Compound; Symmetry; System; Theory; Result
Pt3PdSr4As4; C2, #5; -; DFT (PBEsol); "electronic density of states near the Fermi level (within about 0.4 eV) 0.412 states/eV per atom; arithmetic mean of the Voigt and Reuss shear moduli 36.18 GPa; Hill Young's modulus EH 95.00 GPa; largest normal-mode wavenumber at the simulation cell's Brillouin-zone center 223.1 cm^-1; mixing energy relative to SrPtAs and SrPdAs in the I41md structure -1.439 meV/atom; Poisson's ratio (Voigt–Reuss–Hill average) 0.313"
CsAuICl; Cm; -; DFT-LDA; conduction-band effective mass 0.61 m₀
Al2Au3; I4/mmm, #139; -; hybrid DFT (HSE06); electronic density of states near the Fermi level (within about 0.2 eV) 0.212 states/eV per atom
HfZrS3Se; Pm; -1% uniaxial strain along [001]; PET-OMat-S+D3(BJ) (machine-learned potential); average volume per atom 22.3 A^3/atom
Al2VZr; I4/mmm, #139; on the lattice of TiVAl2; PET-MAD-S 1.6 (machine-learned potential); lowest Γ-point phonon frequency excluding acoustic modes (imaginary reported as negative) 116.5 cm^-1
AlGaNi2; Fm-3m, #225; -; MS-PBEl; average volume per atom 11.9 A^3/atom
Ba3B2Sn3O12; P-62m, #189; -; SevenNet-0 (machine-learned potential); average volume per atom 14.4 A^3/atom
In3Se2S2; C2/m, #12; -; DFT (r2SCAN); mean bond length at the In site for 6-fold coordination 2.752 Å